First-principles data

| crystal | symmetry | case | functional | remark | Seebeck coefficient at 600 K and a carrier concentration of 1e+18 cm⁻³ [μV/K] | Seebeck coefficient at 600 K and a carrier concentration of 1e+19 cm⁻³ [μV/K] | Seebeck coefficient at 600 K and a carrier concentration of 1e+20 cm⁻³ [μV/K] | Seebeck coefficient at 600 K and a carrier concentration of 1e+21 cm⁻³ [μV/K] |
|---|---|---|---|---|---|---|---|---|
| monoclinic SiP2O7 | P21/c | holes | r2SCAN with spin–orbit coupling | The holes are so heavy that they may hop rather than move in bands, which the calculation assumes | 805 | 607 | 409 | 214 |